Simulation summary

[HSE06-D3(BJ)//r2SCAN+rVV10 with a ωB97M-V cluster correction] otherwise H-terminated Ge(001)-(2×1), reaction SiH2Br2(g) → SiH2Br* + Br* (dissociative adsorption) at the two atoms of one dimer (bare Ge and bare Ge), 2.56 nm² simulation cell (remark: not checked against measurements): adsorption energy before reaction (negative if bound) = -0.59 eV, reaction energy (from the separated reactants to the product) = -1.88 eV
[r2SCAN+rVV10//rev-vdW-DF2] the reaction SiClOC(CH3)(CHC(CH3)(O))* → SiOC(CH3)(CHC(CH3)(O))* + Cl* on Sc/Si-terminated ScSi(010) (axes c < a < b) (remark: the same calculation in rev-vdW-DF2 missed its lab check): activation barrier from the adsorbed reactant = 0.06 eV
[r²SCAN] amorphous In-Ga-Zn oxide (In:Ga:Zn = 4:1:1), In atom (with a share of the trapped electrons; neighbours O at 2.10, 2.12, 2.21 and 2.25 Å; H at 2.35 Å; nearest metal In at 2.99 Å; 1.93 Å from the defect) at an O vacancy with one H 2.5 Å away (charge -1; as H on metal; the missing O was bonded to 4 In; the metals nearest to the vacant site are In at 1.9 Å, In at 2.0 Å, In at 2.0 Å, In at 2.4 Å and In at 3.7 Å) (remark: a learned potential made the glass; the structure isn't a minimum in HSE06; it may ionize in a larger cell; metals trap two of the electrons, and in HSE06 such forms are almost never as stable as charge +1; includes a lasting rearrangement of the glass): gain of s electrons in the atom's sphere (relative to the same atom without the defect) = 0.05
[TASK] V_Si + 3H complex near the amorphous SiO₂/amorphous InGaZnO₄ interface, z = 1.8 Å into amorphous SiO₂, with z = 0 at interface 1 (remark: one site in one model; includes a wider rearrangement of the stack; an unsure charge correction; the same calculation in HSE06 missed its lab check): transition level above valence band of amorphous InGaZnO4 (+1/-1) = 0.28 eV
[r²SCAN] MoSi₂ (space group I4/mmm), (001) cleavage with Re replacing Mo atoms at the fracture plane, C11b structure, Re sheet of 2.44 nm⁻² or 1 per 4 primitive surface cells, uncharged cell, fracture plane between atomic layers spaced 1.33 Å, Si outermost on each face: traction (at a rigid opening of 0.25 Å) = 28.0 GPa, traction (at a rigid opening of 0.45 Å) = 35.3 GPa, traction (at a rigid opening of 0.57 Å) = 36.1 GPa, traction (at a rigid opening of 0.65 Å) = 35.8 GPa, traction (at a rigid opening of 0.9 Å) = 31.8 GPa, traction (at a rigid opening of 1.4 Å) = 17.4 GPa
[TASK] N vacancy near the interface of SiO₂ on polar GaN surfaces, 0.7 Å into the GaN from interface 2 (N-face (000-1) GaN against SiO₂), site bonded to 3 Ga + 1 Si (remark: one site in one model; the defect moves or rebonds away from this site; the same calculation in HSE06 missed its lab check): effective correlation energy U (charge +1) = 4.05 eV, effective correlation energy U (charge 0) = -1.57 eV
[RPBE] Ta (space group Im-3m), Hf_Ta defect (remark: the same calculation in PBEsol missed its lab check): relaxation volume = 3.7 Å³, slope of the formation energy with tensile biaxial strain in the (110) plane = -42 meV/%, slope of the formation energy with tensile strain under uniaxial stress along [100] = -10 meV/%
[r2SCAN-D4//ωB97X-D3(BJ)] gas-phase ligand exchange PtH2(CH3)Cp + SiH4 → PtH3Cp + SiH3CH3 (remark: not checked against measurements; part of the path wasn't followed, so the barrier may be higher; a far lower saddle may exist): activation enthalpy at 298 K (from separated reactants, singlet path) = 155.2 kJ/mol
[r2SCAN+rVV10//rev-vdW-DF2] loss of one F atom from adsorbed PF₂O to the Rh(100) surface, leaving PFO* and F* (remark: not checked against measurements): reaction energy (each species adsorbed separately) = 0.01 eV
[PBEsol + harmonic transition-state theory on rescaled r2SCAN geometries and vibrations] TiSi₂ (space group Cmcm), carbon hopping between interstitial positions, ∥ [001] (fastest axis), P_CH₄ = P_H₂ = 1 bar, dilute behavior assumed, formation of compound phases excluded (remark: not checked against measurements): log10 of the permeability in atoms/(m s) (100 °C) = -41.2, log10 of the permeability in atoms/(m s) (400 °C) = -10.4, log10 of the permeability in atoms/(m s) (800 °C) = 4.1
[r²SCAN] TaN (space group P-6m2), manganese diffusion by exchange with a vacancy, substituting for N, as a complex with a vacant N site (remark: this method missed its lab check): activation energy of diffusion at a fixed vacancy concentration = 3.30 eV
[r2SCAN+rVV10] hydroxylated (-111) surface of monoclinic ZrO₂ with 4.5 bridging OH groups per nm², band of the Hf-O stretch of O bonded to Hf and three Zr (mixed with the Zr-O stretch of O bonded to Hf and three Zr; Zr-O stretch of O bonded to Hf and Zr; one mode per cell) at the reacting site before the step O-HfCl3* + H2O → O-HfCl2(OH)* + HCl (earlier: HfCl4 binds at O-H and loses Cl as HCl), slab model with a cell area of 1.3 nm² (remark: not checked against measurements; less sure, as it couples to atoms that were held): infrared intensity (per cell, field normal to the surface) = 62 km/mol
[rev-vdW-DF2] CoCl₂ on the Si-terminated (111) surface of CoSi₂ precovered with 5.4 Co/nm², periodic surface cell of 1.12 square nanometres: net Bader charge on the adsorbate = -0.52 e, work function change on adsorption = 0.55 eV, highest harmonic wavenumber of the adsorbate = 290 cm-1
[HSE06 on r2SCAN+rVV10 geometries] zinc-doped Hf₀.₅Zr₀.₅O₂, antipolar orthorhombic phase (Pbca), 3.12% of cation sites doped, 1.56% of oxygen sites vacant as compensation, epitaxially strained to the (001) plane of the polar phase at +2% biaxial strain, in its own lowest-energy orientation, single Zr₁₆Hf₁₅ZnO₆₃ SQS (remark: not checked against measurements): highest filled level relative to the polar Pca21 film's (aligned at the anions) = -0.13 eV, lowest empty level relative to the polar Pca21 film's (aligned at the anions) = 0.11 eV
[harmonic transition-state theory on RPBE//rev-vdW-DF2] the reaction TiBr4* + Al* → TiBr3* + AlBr* on Al-terminated γ-TiAl(110) precovered with 17.5 Al per nm², 1.37 nm² cell (remark: may be too fast, as any rise to the separated fragments isn't counted): log10 of the forward rate constant in s⁻¹ (200 °C, per site at unit coverages) = 10.1, log10 of the forward rate constant in s⁻¹ (300 °C, per site at unit coverages) = 10.6, log10 of the forward rate constant in s⁻¹ (400 °C, per site at unit coverages) = 11.0
[r²SCAN] Ta at the Σ19 (331)[1-10] symmetric tilt CSL boundary in fcc Cu, Cu-site substitution, solute areal density 0.9 nm⁻²: shortest Ta-Cu distance = 2.58 Å, Bader charge of the Ta solute = 1.19 e, expansion normal to the boundary, relative to the clean one = 0.03 Å
[HSE] N vacancy with added O near the Al₂O₃/GaN(0001) interface, 6.2 Å inside GaN from interface 2, Al₂O₃/GaN on the (000-1) N face (remark: one site in one model; not checked against measurements): passivation reaction energy (negative if exothermic) exchanging atoms with O2 molecules (Fermi level at mid-gap of GaN) = -5.16 eV, passivation reaction energy (negative if exothermic) from H2O, releasing H2 (Fermi level at mid-gap of GaN) = -2.55 eV
[rev-vdW-DF2] the reaction WOCl4* → WCl4* + O* on Si-terminated tetragonal WSi2(112) precovered with 4.8 CH3 per nm², 1.24 nm² cell (remark: this method missed its lab check on clean surfaces' barriers; includes a transfer of charge that depends on the cell, and is probably overstated): activation barrier from the adsorbed reactant = 1.43 eV
[DFT-LDA] perovskite-phase SrZrO₃ with Ce occupying 1 of the Zr sites in 8 formula units, relaxed to zero stress, P-1 symmetry, referred to the pseudocubic cell with a ≤ b ≤ c (remark: the same calculation in PBEsol on the r2SCAN+rVV10 structure missed its lab check): optical permittivity along a = 4.72, optical permittivity along b = 4.77, optical permittivity along c = 4.77
[r2SCAN molecular dynamics] fluorinated rutile SnO2(110), with 4.7 terminal F and 4.7 bridging F per nm², recoil ejection of F from the surface, outermost F atom with 1 F-Sn bond to the surface, 4.687 eV recoil along the outward surface normal, 1.29 nm² cell, 0 K, single trajectory: kinetic energy of the F along the normal (at 8.31 fs) = 3.17 eV, kinetic energy of the F along the normal (at 19.38 fs) = 1.50 eV, kinetic energy of the F along the normal (at 35.59 fs) = 0.67 eV, kinetic energy of the F along the normal (at 56.59 fs) = 0.39 eV
[HSE] zincblende SiGe, Fᵢ–B_Ge complex, an ordered alloy, charge -1, spin 1/2, about Cs symmetry, nucleus: Si with 4 Ge at 2.39 to 2.40 Å, 5.51 Å from the atom with the most spin (remark: this charge is never the stable one; probably depends on the cell's size; the isotropic part lacks core polarization): isotropic ²⁹Si hyperfine coupling a = -48.4 MHz, axial ²⁹Si hyperfine coupling b (A∥ = a + 2b) = -3.25 MHz
[r²SCAN] 4H-SiC (space group P63mc), Ti on Si's site next to a vacancy of Si, on the hexagonal site of Si and the quasi-cubic site of Si, net spin 2 μB at charge 0 and 3 μB at charge -1, in a metastable form at charge 0 (remark: the same atoms are lower as another defect; may be a broken-symmetry spin state; the spin is unsure; the pair isn't bound at some charges): mass-weighted displacement ΔQ between the charge states (0/-1) = 0.55 amu^½ Å, largest displacement of an atom between the charge states (0/-1) = 0.04 Å
[r²SCAN] RuTi (space group Pm-3m), V_Ru–N complex, N with 1 Ru and 4 Ti neighbors: vibrational energy ħω of N in the fixed host (lowest of three modes) = 69 meV, vibrational energy ħω of N in the fixed host (middle of three modes) = 69 meV, vibrational energy ħω of N in the fixed host (highest of three modes) = 71 meV
[r2SCAN-D4//ωB97X-D3(BJ)] gas-phase Cu(Me-amd) + Cl -> Cu(CH₃NC(CH₃)NCH₂) + HCl, Me-amd: N,N'-dimethylacetamidinate (remark: the same calculation in ωB97M-V missed its lab check on activation energies; the saddle lies below the separated products): activation enthalpy at 298 K (from separated reactants, doublet path) = -179.2 kJ/mol